First-principles data

Calculations on a Zr atom (in C6H18N3Zr; bonded to 3 N, and to 3 O of the surface) of reacted Zr(NMe2)4 (split into C6H18N3Zr (on O and Zr) and C2H6N (on Zr)) on clean ($\bar{1}$11) face of ZrO$_2$ in the monoclinic phase (surface concentration Γ = 0.75 nm⁻²) with HSE06 ΔSCF on r2SCAN+rVV10 geometries (remark: not checked against measurements; other products may be lower; less sure for a transition metal in a compound) yield a core-level Zr 3d5/2 binding-energy shift (relative to Zr bonded to 4 N in gaseous Zr(NMe2)4) of 0.96 eV.